Simulation summary

With r²SCAN, we obtain for samarium erbium sulfide (SmEr₃S₆) (P2₁/m) an upper limit of the phonon spectrum of 358 cm^-1, a maximum longitudinal phonon frequency at the Gamma point of 358 cm^-1, an average phonon frequency ⟨ω⟩ of 186 cm^-1, a Debye temperature from the mean phonon frequency of 357 K, a max. phononic bandgap width of 11 cm^-1 and a zero-point energy correction of 34.6 meV per atom. With r²SCAN, we obtain for Nb2CAs MAX phase (P63/mmc) a maximum phonon energy of 75 meV.